Simulation summary

Q: What does DFT-r2SCAN give for Al substituting on the Si site at the (211) twin interface in C11b-type MoSi2 (substitutional at the most open Si site, one solute per 0.85 nm²) (remark: not checked against measurements)?
A: The segregation energy from a substitutional site in bulk MoSi2 (negative if bound) is -0.67 eV.

Q: What does DFT-r2SCAN give for S on the Mo site at the coincidence interface between tetragonal MoSi2(110) and N-terminated TiN(111) (solute coverage 1 atom per 0.71 nm², 4:9 coincidence cell, 0.1° rotation, TiN strained 0.9% and 0.6%) (remark: not checked against measurements; an idealized interface, with no sites tried inside the TiN; the solute relaxes over 1 Å off that site)?
A: The segregation energy from a substitutional site in bulk MoSi2 (negative if bound) (most stable site) is -5.22 eV.